Simulation summary

Experimentally, unstrained SiC (phase not stated) has a static permittivity of 10.03. According to DFT-PBEsol, 8H-silicon carbide (under uniaxial strain of +1.5% in the [11̄00] direction) has a static dielectric constant of 10.6.
According to DFT-PBEsol, KLiCdO₂ (space group P3m1, no. 156) (remark: doubtful) has a static dielectric constant of 10.2.
According to r2SCAN+D3(BJ)-ATM, NaLiCdI₄ (space group P2/m, no. 10) has a static dielectric constant of 9.3.
According to r2SCAN+D3(BJ), K4ZnSb2 (space group R-3m) has a static dielectric constant of 7.5.
At the DFT-PBEsol level, CdZnSSe (space group P4̄m2, no. 115) (at the lattice parameters of MgZnSSe) (remark: doubtful) shows a static dielectric constant of 9.8.
According to DFT-r2SCAN, CdZnSnSe4 (space group I-4) has a static dielectric constant of 10.4.
According to DFT-PBEsol, BaCa₂SeO₆ (space group R3̄, no. 148) (+2% (0001) biaxial strain, out-of-plane dimension fixed) has a static dielectric constant of 15.2.
According to DFT-PBEsol, SbNbO₄ (space group P2₁/c, no. 14) has a static dielectric constant of 37.0.
At the DFT-r2SCAN level, CdMg₄S₄Se (space group I4̄m2, no. 119) (biaxial ε∥ = -4.5%, (110) plane) shows a static dielectric constant of 6.8.
At the DFT-r2SCAN level, CsH₂N (space group Cm, no. 8) (biaxial ε∥ = -1%, (100) plane) shows a static dielectric constant of 13.8.
Experimentally, Y2O3 (cubic, Ia-3) has a static permittivity of 15. According to DFT-r2SCAN, monoclinic yttrium oxide has a static dielectric constant of 20.6.
At the DFT-PBEsol level, InAl₂N₃ (space group Cc, no. 9) shows a static dielectric constant of 10.0.
At the r2SCAN+D3(BJ) level, CaHOAt (space group C2/m, no. 12) shows a static dielectric constant of 8.0.
At the r2SCAN+D4 level, delafossite silver aluminate (space group R3̄m, no. 166) (+2.4% (101̄0) biaxial strain, out-of-plane dimension fixed) shows a static dielectric constant of 10.4.
According to DFT-r2SCAN, In₂ZrF₆ (space group C2/m, no. 12) (under uniaxial strain of +1% in the [100] direction) (remark: doubtful: the cell may not be fully relaxed) has a static dielectric constant of 22.6.
At the DFT-r2SCAN level, Ba₂Bi₂O₂S₃ (space group C2/m, no. 12) (biaxial ε∥ = -0.75%, (100) plane) shows a static dielectric constant of 61.0.
At the DFT-PBEsol level, KNaAsH (space group P3m1) (on the lattice of KNaPH) shows a static dielectric constant of 12.2.
At the DFT-PBEsol level, GeSiO₄ (space group Cc, no. 9) shows a static dielectric constant of 4.7.
According to DFT-PBEsol, Ag₃AlGa₂O₆ (space group C2/m, no. 12) (under uniaxial strain of -1% in the [001] direction) (remark: doubtful) has a static dielectric constant of 11.2.
According to DFT-PBEsol, Bi₂Sb₄O₈S (space group P1̄, no. 2) has a static dielectric constant of 36.8.
According to DFT-r2SCAN, Ba₂SrMgZn₂Se₆ (space group C2/m, no. 12) has a static dielectric constant of 12.1.
At the DFT-r2SCAN level, Mg₂Zn₃CdSe₂Te₄ (space group C2, no. 5) shows a static dielectric constant of 9.4.
According to DFT-PBEsol, Na₂MgH₄ (space group I4/mmm, no. 139) has a static dielectric constant of 16.7.
According to DFT-PBEsol, SrPbAlNbO₆ (space group F4̄3m, no. 216) has a static dielectric constant of 73.4.
At the DFT-PBEsol level, Ga4AlBN6 (space group R3) (-1% uniaxial strain along [0001]) shows a static dielectric constant of 10.3.
According to DFT-PBEsol, SrCaI₂Br₂ (space group P1̄, no. 2) has a static dielectric constant of 8.0.
At the BLYP level, YAlO₂S (space group P4mm, no. 99) shows a static dielectric constant of 11.5.
At the DFT-PBEsol level, delafossite ScCuO₂ (space group R3̄m, no. 166) (under uniaxial strain of -0.8% in the [11̄00] direction) shows a static dielectric constant of 13.5.
According to DFT-PBEsol, Al2PSb (space group Pmc21) (+1.2% uniaxial strain along [001]) (remark: doubtful) has a static dielectric constant of 12.4.
According to DFT-PBEsol, AgInRuH₆ (space group P312, no. 149) has a static dielectric constant of 22.7.
According to DFT-r2SCAN, CdPbF₆ (space group R3̄, no. 148) has a static dielectric constant of 7.0.
According to DFT-PBEsol, CaCP₂ (space group R3̄m, no. 166) (remark: doubtful) has a static dielectric constant of 17.7.